## amorphous SiO₂ with a methylated surface, used as a model of SiOCH, having 2.8 Si-CH₃ and 1.4 OH per square nanometer, reaction Mo(PhEt)2 → Mo(PhEt)* + PhEt (Mo(PhEt)2 = bis(ethylbenzene)molybdenum), at a gas pressure of 10 Pa, in a 1.45 nm² simulation cell
transition-state theory on HSE06-D3(BJ)//r2SCAN+rVV10 results
remark: r2SCAN+rVV10 missed its lab check on sticking probabilities; a higher saddle may lie on the way; a lower path may exist; an approximate top, which may be no true saddle; one patch of a glass that a learned potential made; the saddle covers only part of the step; the saddle may be that of another motion; the slab may have a lower form; with estimated vibrations
log₁₀ of the net reaction rate per surface site (s⁻¹) at 150 °C, side reactions ignored: -23.8
log₁₀ of the net reaction rate per surface site (s⁻¹) at 250 °C, side reactions ignored: -19.0
log₁₀ of the net reaction rate per surface site (s⁻¹) at 350 °C, side reactions ignored: -15.7
log₁₀ of the net reaction rate per surface site (s⁻¹) at 450 °C, side reactions ignored: -13.4

## pristine W(110), reaction Ru(cymene)(chd) → RuC16H20* + H* + H* (in which further bonds part too; Ru(cymene)(chd) = (1,3-cyclohexadiene)(p-cymene)ruthenium), at a gas pressure of 10 Pa, in a 1.13 nm² simulation cell
transition-state theory on rev-vdW-DF2//r2SCAN+rVV10 results
remark: this method missed its lab check on sticking probabilities; crowded by its periodic images; from a constrained structure, not a true saddle; other bonds change too; the adsorbed molecule has a nearly broken bond; with estimated vibrations
log₁₀ of the net reaction rate per surface site (s⁻¹) at 150 °C, side reactions ignored: 3.8
log₁₀ of the net reaction rate per surface site (s⁻¹) at 250 °C, side reactions ignored: 4.1
log₁₀ of the net reaction rate per surface site (s⁻¹) at 350 °C, side reactions ignored: 4.1
log₁₀ of the net reaction rate per surface site (s⁻¹) at 450 °C, side reactions ignored: 4.0

## NH₂/NH-terminated amorphous Si₃N₄ (4.3 NH₂/nm², 4.3 NH/nm²), reaction [C2F3O2]* + MoO2Cl2 → Cl* + [C2F3O2]MoO2Cl at a full inhibitor layer of CF3COOH (bound by CF3COOH + NH2* → C2O2F3* + NH3; 3.4 per nm²), less one molecule per cell,, at a gas pressure of 10 Pa, in a 1.16 nm² simulation cell
transition-state theory on ωB97M-V//r2SCAN+rVV10 results
remark: not checked against measurements; its edge-sharing tetrahedra may be unusually reactive; one patch of a glass that a learned potential made; the slab has a lower form; with estimated vibrations
log₁₀ of the net reaction rate per surface site (s⁻¹) at 250 °C, side reactions ignored: -10.1
log₁₀ of the net reaction rate per surface site (s⁻¹) at 400 °C, side reactions ignored: -8.0
log₁₀ of the net reaction rate per surface site (s⁻¹) at 550 °C, side reactions ignored: -6.7

## amorphous Al2O3 with 7.2 OH per nm², reaction AlMe2(OiPr) → AlC5H13O(H)* (in which the surface's O-H bond parts, with what it took from the surface in brackets; AlMe2(OiPr) = isopropoxodimethylaluminium), 1.11 nm² cell, gas at 10 Pa
transition-state theory on r2SCAN+rVV10 results
remark: this method missed its lab check on sticking probabilities; includes a surface proton's move; no saddle was found; one patch of a glass that a learned potential made; the product can fall back, so it assumes a further step that takes 1 s; the slab has a lower form
log₁₀ of the net reaction rate per surface site (s⁻¹) at 150 °C, side reactions ignored: -0.1
log₁₀ of the net reaction rate per surface site (s⁻¹) at 250 °C, side reactions ignored: 0.0
log₁₀ of the net reaction rate per surface site (s⁻¹) at 350 °C, side reactions ignored: 0.1
log₁₀ of the net reaction rate per surface site (s⁻¹) at 450 °C, side reactions ignored: 0.1